First-principles data

At the PBEsol level, Lu₆ZnInC₂ [P4/mmm, No. 123] (strained +1.5% in shear between [001] and [110]) shows an electronic density of states near the Fermi level (within about 0.2 eV) of 0.693 states/eV per atom, an E_strain of 0.907 meV atom⁻¹ and a τ of 0.936 GPa.

According to PBEsol, a 2D sheet of WMoReS₆ has an electronic density of states near the Fermi level (within about 0.2 eV) of 0.527 states/eV per atom.

According to revPBE, B2 PdAl [Pm3̄m, No. 221] (under an applied pressure of 20 GPa) has an electronic density of states near the Fermi level (within about 0.2 eV) of 0.302 states/eV per atom and an avg. Fermi velocity vF of 10.10 10⁵ m/s.

According to AM05, TaVMoSi₆ [P2, No. 3] (biaxially strained by +2.4% in the (001) plane) has an electronic density of states near the Fermi level (within about 0.2 eV) of 0.458 states/eV per atom.

According to PBE, Ba₂TaSnO₆ [P4/mmm, No. 123] (remark: doubtful) has an electronic density of states near the Fermi level (within about 0.2 eV) of 0.099 states/eV per atom.

According to rev-vdW-DF2, TaNbAsP [Imm2, No. 44] (strained +6.75% in shear between [001] and [010]) (remark: doubtful) has an electronic density of states near the Fermi level (within about 0.2 eV) of 0.113 states/eV per atom.

At the LDA level, CoNiGeSi [Pmm2, No. 25] (remark: doubtful: the average over energy may be far from the value at the Fermi level itself, and can even change the other way) shows an electronic density of states near the Fermi level (within about 0.2 eV) of 0.511 states/eV per atom.

At the PBEsol level, SrZn₂Ge₂ [I4/mmm, No. 139] (under an applied pressure of 0.5 GPa) shows an electronic density of states near the Fermi level (within about 0.2 eV) of 0.236 states/eV per atom.

According to PBE+rVV10L, Ga4Se3Te3 [P2/m] has an electronic density of states near the Fermi level (within about 0.2 eV) of 0.357 states/eV per atom.

According to LDA, NiSb2 [Pnnm] (-1.5% biaxial strain in the (010) plane) has an electronic density of states near the Fermi level (within about 0.2 eV) of 0.406 states/eV per atom, an E_strain of 6.182 meV atom⁻¹ and an avg. in-plane stress (+ = tension) of -3.309 GPa.

At the r2SCAN+D3(BJ) level, GeSn4C [Imm2] shows an electronic density of states near the Fermi level (within about 0.2 eV) of 0.246 states/eV per atom.

At the PBE level, LuNi₂B₂C [I4/mmm, No. 139] (under an applied pressure of 2 GPa) shows an electronic density of states near the Fermi level (within about 0.2 eV) of 0.491 states/eV per atom.